DFT results

r2SCAN meta-GGA predicts that K2CdSn [Cmcm] (temperature: 300, doping: 20) has a p-type Fermi surface complexity factor N_v*K* at 10²⁰ cm⁻³ and 300 K of 1.0, a p-type PF_max (300 K, τ = 10 fs) of 4.1 μW/(cm K²), a maximum p-type power factor along the best axis at 300 K (τ = 10 fs) of 6.2 μW/(cm K²), a peak σS² along the most favourable axis relative to σS² along the least favourable axis at equal p-type doping (300 K) of 3.5 and a two-signed S(300 K) of 62 uV/K.